Formula & Symmetry & System & Functional & Remark & Substitution energy [eV] \\
\hline
zincblende silicon carbide & - & In-on-Si substitution, 1/27 substitution & DFT-LDA & - & 4.45 \\
Ba2ZrTiO6 & Amm2 & Ta substituting for Ti, 1 in 4 & SevenNet-0 (machine-learned potential) & - & 0.29 \\
ScInAl2O6 & R3 & Sn substituting for Al (site 1 of 2), 1 in 8 & DFT (PBEsol) & doubtful: it includes the strain energy of another functional's geometry & 5.84 \\
Ta2PdS6 & C2/m & P substituting for S (site 1 of 3), 1 in 18 & PBE+D3(BJ) & - & 1.88 \\
Hf1 O4 Ti1 & #216 & Er-on-Hf substitution, 1/4 substitution & r2SCAN+D3(BJ)-ATM & doubtful & 3.01 \\
Cu1 La1 Si1 & #194 & As-on-Si substitution, 1/8 substitution & PET-MAD-S 1.6 (machine-learned potential) & - & -1.41 \\
HfPtSi & Pnma & Ni substituting for Pt, 1 in 8 & DFT (PBE) & - & 0.63 \\
Al2 Ga1 & #164 & Zn-on-Ga substitution, 1/9 substitution & DFT (PBEsol) & doubtful & 0.15 \\
Li2O & Fm-3m & Zn substituting for Li, 1 in 16 & PET-OMat-S (machine-learned potential) & - & 3.63 \\
Li2NbAsO6 & R3 & Mo substituting for Nb, 1 in 4 & DFT (PBE) & doubtful: it includes the strain energy of another functional's geometry & 2.63 \\
sodium ferrite & #92 & Mn-on-Fe substitution, 1/8 substitution & DFT (r2SCAN) & - & -0.16 \\
cesium silver antimony chloride & #139 & S-on-Cl substitution, 1/18 substitution & DFT (PBEsol) & - & 1.79 \\